First-principles data

We ran DFT (r2SCAN) on HfTaGeO6 (Imm2) (at 5 GPa) and found that its volume is 10.0 Å³/atom.